Computed values

RPBE//r²SCAN+rVV10 predicts that the reaction O-SiHCl(OH)* + H2O → O-SiH(OH)2* + HCl (co-reactant's ligand exchange; following O-H* + SiHCl3 → O-SiHCl2* + HCl and then O-SiHCl2* + H2O → O-SiHCl(OH)* + HCl; the grafted Si is bonded to one O of the surface) on OH-terminated α-cristobalite SiO2(101) with 4.9 OH nm⁻² as single silanols (calculated in a cell of 1.63 square nanometers) (remark: r2SCAN+rVV10 missed its lab check on barriers; a higher saddle may lie on the way) has an activation barrier, largest rise from a minimum to a saddle of 1.15 eV, a relative energy of the TS (separated reactants = 0) of 0.78 eV and an E_b,rev (largest rise from a minimum to a transition state) of 0.88 eV.